[r2SCAN+rVV10] CaYS2 (P4/mmm, no. 123), (110)-oriented surface, 11.0 Å film (remark: doubtful: it includes the strain energy of another functional's geometry): surface energy = 0.77 J/m²
[PBEsol] B3NPAs (Cm), (010) surface, 5.9 Å film: surface energy = 0.30 J/m²
[r2SCAN] KHI2 (I4/mcm, no. 140), (100)-oriented surface, 7.9 Å film: surface energy = 0.07 J/m²
[PBEsol] Sr3Al2SnGe (Imm2, no. 44), (100)-oriented surface, 10.8 Å film: surface energy = 0.93 J/m²
[HSE06] YMoN3 (Ama2, no. 40), (010)-oriented surface, 14.4 Å film: surface energy = 0.94 J/m²
[PBEsol] Y2Ge3 (Immm), (001) surface, 12.5 Å film: surface energy = 1.86 J/m²
[r2SCAN] Ti3Ir2Zn3 (P-62m, no. 189), (10-10)-oriented surface, 6.0 Å film: surface energy = 2.34 J/m²
[SevenNet-l3i5 (machine-learned potential)] omega-phase Ti, (10-11)-oriented surface, 15.9 Å film: surface energy = 0.92 J/m² [experiment: Ti (phase not stated): mean surface energy 1.7 J/m² (high temperature, printed temperature unit doubtful)]
[LDA] SrMg2Pt (Cmcm, no. 63), (001)-oriented surface, 16.2 Å film (remark: doubtful: it includes the strain energy of another functional's geometry): surface energy = 0.82 J/m²
[r2SCAN] GaAl4P2As3 (I-4m2), (100) surface, 5.9 Å film: surface energy = 0.96 J/m²
[LDA] Y3Cu (P4/mmm, no. 123), (110)-oriented surface, 12.2 Å film (remark: doubtful: it includes the strain energy of another functional's geometry): surface energy = 1.23 J/m²
[HISS] MgCo4Ga3 (R-3m, no. 166), (11-20)-oriented surface, 10.1 Å film (remark: doubtful: it includes the strain energy of another functional's geometry): surface energy = 2.18 J/m²
[r2SCAN] Zr2Pd2Au (Cmcm, no. 63), (001)-oriented surface, 9.7 Å film: surface energy = 1.53 J/m²
[PET-OMat-S (machine-learned potential)] Al2SiS (I-42d, no. 122), (110)-oriented surface, 15.7 Å film: surface energy = 0.70 J/m²
[PET-OMat-S (machine-learned potential)] ScNiAlN (P4/nmm, no. 129), (100)-oriented surface, 5.0 Å film: surface energy = 1.51 J/m²
[HSE06] RbSnCl3 (P21/m), (100) surface, 5.5 Å film: surface energy = 0.09 J/m²
[EAM (force field)] Ta5Mo (P-3m1, no. 164), (10-10)-oriented surface, 15.9 Å film: surface energy = 2.47 J/m²
[PET-MAD-S 1.6+D3(BJ) (machine-learned potential)] ordered Cd0.75Hg0.25S0.5Se0.5 (R3m, no. 160), (11-20)-oriented surface, 4.2 Å film: surface energy = 0.40 J/m²
[r2SCAN+SOC] LaBiTe (Pnma, no. 62), (100)-oriented surface, 4.0 Å film: surface energy = 0.83 J/m²
[PBEsol] PdNi5 (P-6m2), (11-20) surface, 7.6 Å film: surface energy = 2.22 J/m²
[r2SCAN] La3Ni4Si2 (C2/m, no. 12), (110)-oriented surface, 14.9 Å film: surface energy = 1.30 J/m²
[PET-OMat-S+D3(BJ) (machine-learned potential)] FeCuO3 (R-3, no. 148), (0001)-oriented surface, 9.1 Å film (remark: not the ground state): surface energy = 1.05 J/m²
[LDA (VWN)] Sc3SeS2 (Immm), (001) surface, 22.2 Å film (remark: doubtful: it includes the strain energy of another functional's geometry): surface energy = 1.44 J/m²
[HSE06] Nb4SbSe8 (F-43m), (001) surface, 15.8 Å film (remark: doubtful: it includes the strain energy of another functional's geometry): surface energy = 0.11 J/m²
[PBEsol] TaRuCo (P63/mmc, no. 194), (10-10)-oriented surface, 14.6 Å film: surface energy = 2.89 J/m²
[optB88-vdW] SrZn2F6 (P-31m, no. 162), (11-20)-oriented surface, 10.6 Å film (remark: doubtful: it includes the strain energy of another functional's geometry): surface energy = 0.69 J/m²
[HSE06] TiPt3Si6 (P3m1, no. 156), (11-20)-oriented surface, 7.6 Å film (remark: doubtful: it includes the strain energy of another functional's geometry): surface energy = 1.37 J/m²
[AM05] TiNb2Mo3 (Amm2, no. 38), (010)-oriented surface, 9.1 Å film (remark: doubtful: it includes the strain energy of another functional's geometry): surface energy = 2.71 J/m²
[LDA] CaAgGe2 (P21/m, no. 11), (010)-oriented surface, 6.4 Å film: surface energy = 0.90 J/m²
[r2SCAN] V7W2Mo2 (C2/m, no. 12), (100)-oriented surface, 5.4 Å film: surface energy = 3.32 J/m²
[r2SCAN+SOC] Ta5NbMo6 (Immm), (001) surface, 20.3 Å film (remark: doubtful: it includes the strain energy of another functional's geometry): surface energy = 2.91 J/m²
[LDA] Sc2Zn (I4/mmm, no. 139), (100)-oriented surface, 9.8 Å film (remark: doubtful: it includes the strain energy of another functional's geometry): surface energy = 1.52 J/m²